rhombohedral B3N2As in R32, No. 155, -2.25% biaxial strain in (0001), no Poisson relaxation | HSE06 | computed band gap: 1.69 eV
tetragonal yttrium oxytelluride in I4/mmm, No. 139 | PBEsol | computed band gap: 1.02 eV
tetragonal Nb-Co compound NbCo3 in I4/mmm, No. 139 | optPBE-vdW | computed band gap: 0.00 eV
triclinic C4H12F4O2Se2Sn2 in P-1, No. 2, under 1.5 GPa pressure | DD-r²SCANH | computed band gap: 6.11 eV
tetragonal W-Ta-Pd compound WTaPd4 in P4/mmm, No. 123 | WC | computed band gap: 0.00 eV
triclinic C14H14Cl2N2OZn in P-1, No. 2 | evGW0@r²SCAN | computed band gap: 4.29 eV
MgCd3SeTe3 in Amm2 | HSEsol | computed band gap: 1.41 eV
orthorhombic-I zirconium dioxide in Pbca, No. 61, (001) in-plane biaxial strain of -1.6% | r²SCANh | computed band gap: 5.29 eV; vs observed: unstrained ZrO2 (phase not stated): band gap 5.6 eV
hexagonal TiSiC2 in P63mc, No. 186, under +2.4% shear between [0001] and [11-20] | HSE06 | computed band gap: 1.87 eV
Ba2RuBiO6 in Fm-3m | HSE06 (remark: not the ground state) | computed band gap: 1.34 eV
tetragonal Ta-Ti-Mo-Pd compound TaTiMoPd in P4mm, No. 99, under +4.5% shear between [100] and [001] | LDA | computed band gap: 0.00 eV
tetragonal Sc-Pd-Ni compound ScPd2Ni in P4/mmm, No. 123, spins antiparallel between neighbouring (100) planes | BEEF-vdW | computed band gap: 0.00 eV